Simulation summary

HSE06 gives N substituting for O in Bi2O2Se (I4/mmm) (1 in 10) a calculated maximum bandgap in the neighbourhood of the Fermi energy of 1.164 eV, a calculated HOMO-LUMO gap of 0.000 eV, a total magnetization of the cell of 1 μB and a highest spin magnetic moment among all atomic sites of 0.182 μB.
r2SCAN predicts that the Ni2TlS2 (100) surface (No. 139) (3.7 Å thick) (remark: doubtful: it includes the strain energy of another functional's geometry) has a γ_surf of 0.38 J/m2.
PBEsol predicts that NaTl-type LiZn has a cell parameter a of 6.062 Å. Experiment gives LiZn (Fd-3m) a = 6.209 Å (B32 (NaTl type)).
HSE06@PBE predicts that a neutral I-on-Br antisite in Sn2BrI3 (P3m1) (24-atom cell) has a calculated maximum bandgap in the neighbourhood of the Fermi energy of 2.232 eV and a calculated HOMO-LUMO gap of 2.232 eV.
PBE predicts that an isolated sheet of Bi3SbTe6 has an ionization energy of 5.17 eV.
LDA predicts that the double perovskite MgLa2TiO6 (010) surface (11.3 Å thick) has an ionization energy of 6.03 eV.
SevenNet-l3i5 (machine-learned potential) predicts that YCo4B (P6/mmm) has an E_f of -0.33 eV per atom.
PBE gives VMoH (No. 8) an E_f of -0.10 eV per atom.
PBEsol gives rutile manganese(II) fluoride (remark: not the ground state) a cell parameter a of 4.863 Å, a unit-cell edge length c of 3.293 Å, a theoretical density of 3.962 g/cc, an average nearest-neighbour interatomic distance of 2.099 Å and a minimum nearest-neighbour distance of 2.099 Å. In experiments on it, a = 4.873, c = 3.31 Å (tetragonal, distorted rutile) and the density is 3980 kg/m³, or 3.98 g/cm³ (tetragonal, 298 K).
optB88-vdW gives a (110) surface slab of SrCd (~11 Å thick) a density of states N(E) averaged over approximately E_F ± 0.2 eV of 0.916 states/eV per atom.
PBE gives Mg5ZnO6 (No. 157) a cell parameter a of 5.720 Å and a unit-cell edge length c of 5.163 Å.
r2SCAN gives neutral v_Nb (site 1 of 2) in Nb3Ag (No. 10) (32-atom host supercell, Nb-rich regime) a formation energy E_f of 2.22 eV.
PBEsol gives the w-boron nitride (11-20) surface (12.8 Å thick) (remark: doubtful: it includes the strain energy of another functional's geometry) a γ_surf of 2.53 J/m2.
r2SCAN predicts that the (101) surface of SrFe2As2 (I4/mmm) (7.5 Å film) (remark: doubtful) has a WF of 4.16 eV.
HSE06@PBE gives the w-aluminum nitride (10-10) surface (10.7 Å thick) a calculated lowest direct bandgap of 4.062 eV. When bulk AlN (wurtzite, P63mc) is measured, the band gap is 6.2 eV (300 K, direct).
PBEsol predicts that neutral v_Ga in GaAl5As6 (No. 156) (periodic cell with 48 atoms) (remark: doubtful: the moment doesn't fit the electron count, so bands are partly filled on this k-mesh) has a calculated maximum bandgap in the neighbourhood of the Fermi energy of 0.822 eV and a calculated HOMO-LUMO gap of 0.000 eV.